Simulation summary

formula & space group & method & result \\
\hline
TbNi2B2 & C2/c & DFT-r2SCAN & imaginary part of the interband dielectric function at 0.5 eV 60; imaginary part of the interband dielectric function at 0.75 eV 39; imaginary part of the interband dielectric function at 1 eV 31; imaginary part of the interband dielectric function at 1.25 eV 24; imaginary part of the interband dielectric function at 1.5 eV 22; imaginary part of the interband dielectric function at 2 eV 15 \\
orthorhombic TbNiSn & Pnma & DFT-r2SCAN & imaginary part of the interband dielectric function at 3 eV 12; imaginary part of the interband dielectric function at 5 eV 9.2 \\
orthorhombic YRuIn$_2$ & Cmcm & DFT-r2SCAN & imaginary part of the interband dielectric function at 0.5 eV 53; imaginary part of the interband dielectric function at 0.75 eV 40; imaginary part of the interband dielectric function at 1 eV 25; imaginary part of the interband dielectric function at 1.25 eV 20; imaginary part of the interband dielectric function at 1.5 eV 17; imaginary part of the interband dielectric function at 2 eV 19 \\
monoclinic Sr$_6$P$_2$ON & C2/m & r2SCAN+rVV10 & imaginary part of the interband dielectric function at 3 eV 3.3; imaginary part of the interband dielectric function at 5 eV 5.4 \\
orthorhombic Zr$_3$Au$_2$Zn$_9$ & Immm & DFT-r2SCAN & imaginary part of the interband dielectric function at 3 eV 11; imaginary part of the interband dielectric function at 5 eV 12 \\
orthorhombic NiPd$_3$As$_2$ & Ibam & DFT-r2SCAN & imaginary part of the interband dielectric function at 0.5 eV 76; imaginary part of the interband dielectric function at 0.75 eV 32; imaginary part of the interband dielectric function at 1 eV 21; imaginary part of the interband dielectric function at 1.25 eV 23; imaginary part of the interband dielectric function at 1.5 eV 19; imaginary part of the interband dielectric function at 2 eV 14 \\
orthorhombic ordered Ba$_{0.5}$Sr$_{0.5}$Zn$_2$ & Immm & DFT-r2SCAN & imaginary part of the interband dielectric function at 0.5 eV 78; imaginary part of the interband dielectric function at 0.75 eV 40; imaginary part of the interband dielectric function at 1 eV 31; imaginary part of the interband dielectric function at 1.25 eV 22; imaginary part of the interband dielectric function at 1.5 eV 15; imaginary part of the interband dielectric function at 2 eV 7.4 \\
orthorhombic La$_2$PtAu$_3$ & Pmm2 & DFT-r2SCAN & imaginary part of the interband dielectric function at 3 eV 11; imaginary part of the interband dielectric function at 5 eV 7.4 \\
Ti3N2 & R-3c & DFT-r2SCAN & imaginary part of the interband dielectric function at 3 eV 15; imaginary part of the interband dielectric function at 5 eV 8.3 \\
orthorhombic CaAg$_4$Ge$_2$ & Cmmm & DFT-r2SCAN & imaginary part of the interband dielectric function at 0.5 eV 27; imaginary part of the interband dielectric function at 0.75 eV 25; imaginary part of the interband dielectric function at 1 eV 25; imaginary part of the interband dielectric function at 1.25 eV 17; imaginary part of the interband dielectric function at 1.5 eV 16; imaginary part of the interband dielectric function at 2 eV 11 \\
Rh2MnIn & Fm-3m & DFT-r2SCAN & imaginary part of the interband dielectric function at 0.5 eV 54; imaginary part of the interband dielectric function at 0.75 eV 41; imaginary part of the interband dielectric function at 1 eV 33; imaginary part of the interband dielectric function at 1.25 eV 33; imaginary part of the interband dielectric function at 1.5 eV 27; imaginary part of the interband dielectric function at 2 eV 18 \\
monoclinic Y$_3$Cu$_4$Ag$_2$ & C2/m & DFT-r2SCAN & imaginary part of the interband dielectric function at 3 eV 8.1; imaginary part of the interband dielectric function at 5 eV 3.5 \\
Sc3Zn7Ga4 & C2/m & DFT-r2SCAN & imaginary part of the interband dielectric function at 0.5 eV 54; imaginary part of the interband dielectric function at 0.75 eV 43; imaginary part of the interband dielectric function at 1 eV 40; imaginary part of the interband dielectric function at 1.25 eV 42; imaginary part of the interband dielectric function at 1.5 eV 34; imaginary part of the interband dielectric function at 2 eV 25 \\
monoclinic CuBSe$_2$ & C2/m & DFT-r2SCAN & imaginary part of the interband dielectric function at 0.5 eV 29; imaginary part of the interband dielectric function at 0.75 eV 7.9; imaginary part of the interband dielectric function at 1 eV 7.3; imaginary part of the interband dielectric function at 1.25 eV 9.0; imaginary part of the interband dielectric function at 1.5 eV 10; imaginary part of the interband dielectric function at 2 eV 4.6 \\
MgZn5Ga8 & I-4 & DFT-r2SCAN & imaginary part of the interband dielectric function at 3 eV 15; imaginary part of the interband dielectric function at 5 eV 2.8 \\
tetragonal La$_2$MgIr$_4$P$_3$ & P$\bar{4}$m2 & DFT-r2SCAN & imaginary part of the interband dielectric function at 0.5 eV 20; imaginary part of the interband dielectric function at 0.75 eV 32; imaginary part of the interband dielectric function at 1 eV 23; imaginary part of the interband dielectric function at 1.25 eV 20; imaginary part of the interband dielectric function at 1.5 eV 18; imaginary part of the interband dielectric function at 2 eV 15 \\